Calculated properties

- amorphous oxide of Ga and Zn in the atomic ratio 1:2, O atom (neighbours Zn at 1.85 Å (which has 3 O), Ga at 1.87 Å (4 O), Ga at 1.91 Å (4 O); 1.99 Å from the defect) at an O vacancy (charge +2; the missing O was bonded to 1 Ga and 2 Zn; nearest metals Zn at 1.8 Å, Ga at 1.9 Å, Zn at 2.2 Å, Ga at 3.1 Å and Zn at 3.4 Å), spectrum broadened by 1 eV, photon energies calibrated using the experimental ZnO peak: r2SCAN with a full core hole (remark: not checked against measurements; a learned potential made the glass; includes a lasting rearrangement of the glass) O K-edge XAS peak cross-section (1st of 2 peaks) 0.93 Mb, peak absorption cross section at the oxygen K edge (2nd peak out of 2) 1.02 Mb
- monoclinic HfO2 (P21/c), F on O's site next to Zr on Hf's site, charge +1, on the O site with 3 Hf at 2.04 to 2.14 Å, atom: Hf with 6 O at 2.04 to 2.22 Å and 1 F at 2.18 Å, 2.2 Å from the defect: r2SCAN ΔSCF (remark: such values missed their lab check, which had only other elements; the frozen core may make Hf's shifts 10 to 20% too large) ΔEB(Hf 4f) relative to the perfect crystal 0.53 eV, initial-state component of the hafnium 4f XPS chemical shift, referenced to the defect-free host 0.51 eV, final-state term of the Hf 4f CLS (referenced to the defect-free bulk) 0.02 eV
- parallel bilayer of WSi2N4 in AbBcBbA AbBcBbA stacking, under a normal load of 8 GPa, stacking sequence read from the bottom, uppercase = anion: optB86b-vdW (remark: not checked against measurements) energy (enthalpy) relative to AbBcBbA BcCaCcB stacking 216.22 meV per unit cell, interlayer distance between facing atomic planes 2.983 Å
- HfB2 (P6/mmm), Ag on Hf's site: optB86b-vdW on r2SCAN geometries (remark: not checked against measurements; may not be converged with the cell's size) solution energy of Ag relative to bulk Ag and bulk Hf 5.88 eV